compound & space group & method & result & measured \\
\hline
Rb2SrCaF6 & Fm-3m & PBE & density 3.42 g/cm³; energy above competing phases 23 meV/atom; cohesive energy 4.61 eV/atom & - \\
NH4MnAs3S6 & R3 & r²SCAN & density 2.96 g/cm³; energy above competing phases -18 meV/atom; cohesive energy 3.30 eV/atom & - \\
AcTh2P2 & P4/nmm & r²SCAN & density 8.37 g/cm³; cohesive energy 5.80 eV/atom & - \\
bismuth vanadate (BiVO4) & Cm & PBE & density 4.37 g/cm³; energy above competing phases 65 meV/atom; cohesive energy 5.32 eV/atom & BiVO4 (pucherite, Pbcn): density 6.63 g/cm³ (calculated from unit cell, X-ray) \\
Ba4P2S & I-42d & r2SCAN+rVV10 & density 4.71 g/cm³; energy above competing phases -34 meV/atom; cohesive energy 4.36 eV/atom & - \\
YRhAl & Pnma & PBE & density 6.27 g/cm³; energy above competing phases -78 meV/atom; cohesive energy 5.36 eV/atom; states at Fermi level 0.61 per eV per atom & - \\
LuTlO2 & R-3m & r2SCAN+rVV10 & density 10.68 g/cm³; energy above competing phases 89 meV/atom; cohesive energy 5.73 eV/atom & - \\
PaRbS3 & I4/mcm & r²SCAN & density 4.74 g/cm³; cohesive energy 4.99 eV/atom & - \\
Dy4MgBi5 & R-3m & r²SCAN & density 9.27 g/cm³; states at Fermi level 0.307 per eV per atom & - \\
magnesium hydride (MgH2) & Pa-3 & r²SCAN & density 1.59 g/cm³; energy above competing phases 37 meV/atom; cohesive energy 2.36 eV/atom & MgH2 (P42/mnm): density 1.45 g/cm³, cohesive energy 658.3 kJ/mol (enthalpy of atomisation at 298 K) \\
iron oxyfluoride (FeOF) & Pca2_1 & r2SCAN+rVV10 & density 4.72 g/cm³; energy above competing phases -8 meV/atom; cohesive energy 5.03 eV/atom & FeOF (rutile, P42/mnm): density 4.55 g/cm³ (single crystal, X-ray density, X-ray cell) \\
ZnEuH4 & P2_1/m & r²SCAN & density 5.48 g/cm³; energy above competing phases 40 meV/atom; cohesive energy 2.53 eV/atom & - \\
CoNiO4 & P2/m & r²SCAN & density 4.93 g/cm³; energy above competing phases 59 meV/atom; cohesive energy 4.40 eV/atom & - \\
RbScO2 & P63/mmc & r²SCAN & density 4.61 g/cm³; energy above competing phases -27 meV/atom; cohesive energy 5.55 eV/atom & - \\
CuNa3F4 & Cm & r2SCAN+rVV10 & density 3.45 g/cm³; energy above competing phases 81 meV/atom; cohesive energy 3.90 eV/atom & - \\
Zr2Nb3N6 & Cm & r²SCAN & density 6.89 g/cm³; energy above competing phases 51 meV/atom; cohesive energy 6.87 eV/atom; states at Fermi level 0.27 per eV per atom & - \\
C2N4Cl4 & P-1 & rev-vdW-DF2 & density 1.95 g/cm³ & - \\
PbS3O6 & C2 & PBE & density 3.52 g/cm³; energy above competing phases 74 meV/atom; cohesive energy 4.19 eV/atom & - \\
Pd3NiCaO8 & R-3m & r2SCAN+U & density 5.20 g/cm³; energy above competing phases -7 meV/atom & - \\
BiBaTeS2 & Cmce & r2SCAN+rVV10 & density 5.94 g/cm³; cohesive energy 3.85 eV/atom; states at Fermi level 0.151 per eV per atom & - \\
BeTa3N & Cmcm & r²SCAN & density 14.31 g/cm³; energy above competing phases -63 meV/atom; cohesive energy 7.26 eV/atom; states at Fermi level 0.22 per eV per atom & - \\
MoSrBa2O6 & Fm-3m & PBE & density 5.67 g/cm³; energy above competing phases 1 meV/atom; cohesive energy 5.64 eV/atom & - \\
NaCu3Ru4O12 & Im-3 & r²SCAN & density 6.69 g/cm³; energy above competing phases -6 meV/atom; cohesive energy 4.73 eV/atom; states at Fermi level 0.25 per eV per atom & - \\
CsNaSnSeS & Pnma & r2SCAN+rVV10 & density 4.06 g/cm³; cohesive energy 3.30 eV/atom & - \\